Calculations on PtTa8 (100) (No. 139) (14.4 Å thick film) with optB88-vdW (remark: doubtful: it includes the strain energy of another functional's geometry) yield a surface energy of 3.30 J/m2.